Q: What does RPBE give for fluorine impurity at the CSL Σ5 (210)[001] symmetric tilt boundary in fcc iridium (area per solute atom of 0.83 nm²) (remark: the same calculation in r2SCAN missed its lab check)?
A: The lowest segregation energy, referenced to a substitutional site in bulk Ir (negative values favour segregation) is -1.34 eV.